Simulation summary

1. ZnPtRhNi (No. 119): r²SCAN plasma frequency 5.70 eV, rms Fermi velocity 5.90 ×10⁵ m/s, resistivity times mean free path 10.2 ×10⁻¹⁶ Ω m², lowest plasma frequency 5.62 eV, highest plasma frequency 5.86 eV, resistivity times mean free path along best axis 10.1 ×10⁻¹⁶ Ω m²
2. Ta₄BC₂ (No. 63): r²SCAN mean Bader basin volume (Ta) 12.9 Å³, mean Bader basin volume (B) 13.1 Å³, mean Bader basin volume (C) 11.1 Å³